Computed values

CoI$_{2}$ (R$\bar{3}$m) by rev-vdW-DF2 → magnetic moment 0.33 Bohr magnetons per atom
AlCoW (P3$_{1}$12) by PBEsol → atomic volume 13.3 Å^3/atom
HfZrO4 (P-4m2) by r2SCAN (remark: doubtful: it includes the strain energy of another functional's geometry) → enthalpy of formation -3.82 eV per atom
Tl2LiInCl6 (P-3m1), -1% uniaxial strain along [0001] by PBE → theoretical direct band gap 3.548 eV
GaAlInScO$_{6}$ (R3), biaxial ε$_{∥}$ = -0.75%, (0001) plane by PET-OMat-S+D3(BJ) (machine-learned potential) → ΔE vs. the undeformed cell 1.524 meV per atom, average in-plane stress (σ$_{xx}$ + σ$_{yy}$)/2 (tensile > 0) -3.058 GPa
Sn$_{3}$Ge$_{3}$P$_{5}$N$_{3}$ (P$\bar{6}$) by r2SCAN → theoretical band gap 0.00 eV
IrRuNi6Si8 (Pm) by LAK → DOS within ~0.4 eV of E$_{F}$ 0.291 states/eV per atom
In2GaSb3 (I-4m2) by PBEsol → min. optical phonon freq. at Γ (imag. as negative) 34.80 1/cm
Zn$_{2}$CdO$_{3}$ (P3m1) by HSE06@PBE → theoretical direct band gap 1.438 eV
V$_{2}$LaKO$_{7}$ (P4/mmm) by r2SCAN → magnetic moment 0.00 Bohr magnetons per atom
TaMnP$_{2}$ (P$\bar{3}$m1) by r2SCAN → DOS within ~0.2 eV of E$_{F}$ 0.497 states/eV per atom, mean magnitude of the group velocity on the Fermi surface 4.230 10⁵ m/s, degree of spin polarisation around E$_{F}$ -25.60 %, maximum spin magnetic moment on a single atom 2.733 Bohr magnetons
Cu$_{2}$NiCo (Imm2), +1.5% uniaxial deformation along [001] by SevenNet-0 (machine-learned potential) → ΔE vs. the undeformed cell 1.228 meV per atom, uniaxial stress (tension positive) 2.329 GPa
δ-WN (P-6m2), +1.6% uniaxial strain along [1-100], other dimensions held by PBE → average nearest-neighbor distance 2.211 angstrom, minimum first-shell coordination distance d$_{min}$ of W 2.211 angstrom, distance from tungsten to the furthest atom in its first coordination sphere 2.222 angstrom
ZrTa2 (Fd-3m) by r2SCAN → theoretical band gap 0.00 eV
AsF$_{5}$ (I4/m) by PBE+D3(BJ) → lattice parameter along the a axis 6.533 angstrom, cell parameter along the c axis 3.856 angstrom, ρ 3.429 g cm⁻³, average nearest-neighbor distance 1.762 angstrom, minimum first-shell coordination distance d$_{min}$ of F 1.728 angstrom, distance from fluorine to the furthest atom in its first coordination sphere 1.928 angstrom
WGeSi (I4mm), biaxial ε$_{∥}$ = +0.5%, (001) plane by PET-OMAD-S (machine-learned potential) → ΔE vs. the undeformed cell 0.964 meV per atom, average in-plane stress (σ$_{xx}$ + σ$_{yy}$)/2 (tensile > 0) 2.159 GPa
GaIn$_{4}$CuS$_{8}$ (F$\bar{4}$3m) by LDA → bulk modulus B$_{0}$ 85 GPa
NiPt$_{3}$Ge$_{2}$Si$_{2}$ (Pm), +1.2% uniaxial deformation along [001] by r2SCAN → DOS within ~0.4 eV of E$_{F}$ 0.288 states/eV per atom, ΔE vs. the undeformed cell 1.050 meV per atom, uniaxial stress (tension positive) 1.739 GPa
NiCoFeMn (Pmm2), biaxial ε$_{∥}$ = +1.6%, (001) plane by PBEsol (remark: doubtful) → ΔE vs. the undeformed cell 8.994 meV per atom
HfGeO$_{4}$ (Cmmm) by HSEsol → theoretical band gap 3.20 eV
ordered Ga$_{0.5}$Al$_{0.5}$As (P3m1) by PBE0@PBE → theoretical direct band gap 2.128 eV
Sn$_{3}$Ni$_{2}$Lu$_{12}$ (I4/mmm) by PBE → maximum spin magnetic moment on a single atom 0.000 Bohr magnetons
Sn$_{4}$Si$_{3}$C (P3m1) by PBE → DOS within ~0.2 eV of E$_{F}$ 0.095 states/eV per atom
Cd2SeTe (P-4m2) by PBEsol → atomic volume 31.1 Å^3/atom